Calculated properties

At the WC level, Ga5C3N (P63mc) (remark: doubtful: it includes the strain energy of another functional's geometry) shows an enthalpy of formation of 0.30 eV atom⁻¹.

According to PET-OMat-S (machine-learned potential), Cu2HgGeSSe3 (Cm) (2 GPa) (remark: without LO-TO splitting) has a highest-frequency Γ mode without LO–TO splitting of 331 1/cm.

According to PET-OMat-S (machine-learned potential), ordered PbS0.2Se0.8 (R3m) (in the Hg5SSe4 lattice) (remark: without LO-TO splitting) has a highest-frequency Γ mode without LO–TO splitting of 232 1/cm.

According to HSE06+D3, AgBS2 (C2/c) (biaxial ε∥ = -1%, (001) plane) has a distance from Ag to its farthest first-shell neighbor of 2.409 Å and an out-of-plane strain ε⊥ for the (001) orientation of 0.903 %.

According to PET-MAD-S 1.6+D3(BJ) (machine-learned potential), thiophosphoryl trifluoride (PSF3) (Pmn21) has a volume of 17.8 Å³ per atom.

According to r2SCAN+rVV10, TiNbC2 (Pmm2) (in the WNbC2 lattice) has a density of electronic states g(E) within roughly 0.2 eV on either side of the Fermi level of 0.738 states/eV per atom and a mean Fermi speed of 2.862 10⁵ m/s.

At the rev-vdW-DF2 level, Hf3PbO8 (Immm) (biaxial ε∥ = -1%, (001) plane) shows a volume of 12.7 Å³ per atom.

At the DFT (LDA) level, V2InN (P63/mmc) shows a computed band gap of 0.00 eV.

According to optPBE-vdW, InN (F-43m) has a computed band gap of 0.00 eV. In the lab, it shows a band gap of 0.61 eV (zincblende, direct).

According to MACE-MPA-0 (machine-learned potential), TiMnRhGe (F-43m) (biaxial ε∥ = -0.8%, (001) plane) has a strain energy of 1.191 meV/atom and a ⟨σ∥⟩ (tension positive) of -1.745 GPa.

At the DFT (LDA) level, FePt2Pd (P4/mmm) (remark: not the ground state) shows a density of electronic states g(E) within roughly 0.2 eV on either side of the Fermi level of 1.088 states/eV per atom, a mean Fermi speed of 3.953 10⁵ m/s, an electron spin polarization in an energy window around EF of 16.79 % and a maximum local spin moment of 2.653 μ_B.

According to hybrid DFT (HSE06), In4Al2PSb5 (P3m1) (biaxial ε∥ = +1.5%, (0001) plane) has a strain energy of 4.570 meV/atom and a ⟨σ∥⟩ (tension positive) of 1.523 GPa.

At the hybrid DFT (HSE06) level, Mg2Cd2Se3S (Imm2) shows an ω_max(Γ) of the simulation cell of 240.2 1/cm and a MgCdS2–MgCdSe2 mixing energy (I41/amd endmembers as reference) of 9.095 meV/atom.

According to DFT-PBEsol, Cr2CoAl3 (P4/mmm) (remark: not the ground state) has an enthalpy of formation of -0.15 eV atom⁻¹.

At the mBEEF level, LaInTe2 (R3m) shows a hole effective mass mh* harmonically averaged over directions of 0.311 m_0.

At the optPBE-vdW level, HfZrS3Se (Pm) shows a computed band gap of 0.82 eV.